{"compound": "YBiO2F2", "space_group": "P-4m2", "system": "neutral Y vacancy, 24-atom cell", "method": "DD-RSH-CAM", "theoretical gap between the highest occupied and lowest unoccupied levels [eV]": 2.668, "net spin magnetic moment per cell [μ_B]": 1, "highest spin moment of any atom [μ_B]": 0.266}
{"compound": "(010)-oriented Ga₃AlN₄ surface", "space_group": "Cm", "system": "4.7-Å-thick slab", "method": "DFT (LDA)", "IP [eV]": 5.80}
{"compound": "Pb₆Sn₂Se₇Te", "space_group": "Pm", "system": "neutral Snᵢ, 32-atom supercell, elemental reference states", "method": "DFT-r2SCAN", "formation energy E_f [eV]": 2.16}
{"compound": "ZrPd6Sb", "space_group": "P4/mmm", "method": "DFT-PBEsol", "V/N [Å³/atom]": 15.8}
{"compound": "La2Ni2Ga", "space_group": "C2/c", "system": "(100) surface, 13.6 Å film", "method": "DFT-r2SCAN", "DOS near EF (about ±0.2 eV) [states/eV per atom]": 0.640}
{"compound": "Au₂Pd₃Sn₂", "space_group": "C2/m", "method": "PET-OMAD-S (machine-learned potential)", "V/N [Å³/atom]": 17.1}
{"compound": "NbNi4P2", "space_group": "P42/mnm", "system": "(001) surface, 8.8 Å film", "method": "DFT-HSE06", "theoretical band gap [eV]": 0.00}
{"compound": "YAlSi", "system": "(110) thin film, thickness t ≈ 7 Å (ordered-cell indices), Ga substitution at the outermost Al sites", "method": "DFT-PBEsol", "work function φ [eV]": 3.96}